DFT results

Task: estimate the r2SCAN+rVV10 result for a CdAs2O6(10-12)/BaHCl(001) stack.
Answer: interfacial work of separation 0.58 J m-2, minimum interfacial distance 2.45 angstrom and interface dipole barrier 0.50 eV

Task: estimate the DFT-r2SCAN result for the Nb3Ge/β-Ga2O3(001) interface.
Answer: interface energy -0.85 J m-2

Task: estimate the r2SCAN+rVV10 result for a RuO2(110) contact to ZrS2 monolayer.
Answer: ideal work of separation (unrelaxed) 0.329 J m-2, monolayer–substrate separation 2.411 angstrom, work function Φ of the contact 5.525 eV and vacuum level change (sheet-covered minus bare surface) 0.079 eV

Task: estimate the DFT-r2SCAN result for O as an interstitial at the interface of Er3Si5(0001) on Si(111) (1.3×10¹⁴ per cm²) (remark: another sort of site lies lower; an idealized interface; this method failed its lab check).
Answer: Schottky barrier height for electrons, φ_Bn 0.18 eV and Schottky barrier height for holes 0.60 eV